{"compound": "pristine monoclinic HfO2(-111)", "system": "C atom (bonded to 2 O and C, and to O of the surface) of intact adsorbed acetic acid, adsorbed at an areal density of 0.76/nm²", "method": "PBEsol ΔSCF on r2SCAN+rVV10 geometries", "remark": "its lab check passed, but had no case like this; at best metastable, as a reacted form is lower", "C 1s binding energy (referenced to the vacuum level of the adsorbate-free surface, calibrated to one measured line) [eV]": 294.29}
{"compound": "clean Ru(0001)", "system": "C atom (bonded to 2 H and 2 C) of intact adsorbed Si(nPr)Cl3, adsorbed at an areal density of 0.99/nm²", "method": "RPBE ΔSCF on r2SCAN+rVV10 geometries", "remark": "its lab check passed, but had no case like this; at best metastable, as a reacted form is lower", "C 1s BE (vs. EF, one-point calibration to experiment) [eV]": 285.00}
{"compound": "clean Mo(110)", "system": "C atom (in C2H6N; bonded to 3 H and N; one of 2 alike) of the adsorbed product of the step Ti(NMe2)4 → Ti(NMe2)3* + NMe2*, adsorbed at an areal density of 0.89/nm²", "method": "RPBE ΔSCF on r2SCAN+rVV10 geometries", "remark": "its lab check passed, but had no case like this; the product may have lower forms", "C 1s BE (vs. EF, one-point calibration to experiment) [eV]": 285.43}
{"compound": "α-cristobalite SiO2(101) with 4.9 single silanols per nm²", "system": "C atom (in a molecule with no bond to the surface; bonded to 2 H, C and P) of intact adsorbed BuPO3H2, coverage 0.61 per nm²", "method": "HSE06 ΔSCF on r2SCAN+rVV10 geometries", "remark": "its lab check passed, but had no case like this", "C 1s binding energy (referenced to the vacuum level of the adsorbate-free surface, calibrated to one measured line) [eV]": 290.82}
{"compound": "bare Si(100), with buckled dimers (p(2×2))", "system": "C atom (bonded to H and 2 C) of intact adsorbed acetylacetone (enol), coverage 0.85 per nm²", "method": "PBEsol ΔSCF on r2SCAN+rVV10 geometries", "remark": "at best metastable, as a reacted form is lower", "C 1s binding energy (referenced to the vacuum level of the adsorbate-free surface, calibrated to one measured line) [eV]": 289.07}
{"compound": "Si-terminated bare CoSi2(111) surface (outermost trilayer Si-Co-Si)", "system": "C atom (bonded to 2 H and O, and to Si of the surface) of intact adsorbed HCHO, adsorbed at an areal density of 0.91/nm²", "method": "RPBE ΔSCF on r2SCAN+rVV10 geometries", "remark": "its lab check passed, but had no case like this", "C 1s BE (vs. EF, one-point calibration to experiment) [eV]": 285.02}
{"compound": "clean (0001) face of Al2O3 in the alpha phase", "system": "C atom (bonded to N and 3 C; one of 2 alike) of intact adsorbed SiH2(NHtBu)2, adsorbed at an areal density of 0.73/nm²", "method": "HSE06 ΔSCF on r2SCAN+rVV10 geometries", "remark": "its lab check passed, but had no case like this; partly dissociated, with a bond stretched by over 18%; a bond of the surface opens", "C 1s binding energy (referenced to the vacuum level of the adsorbate-free surface, calibrated to one measured line) [eV]": 291.19}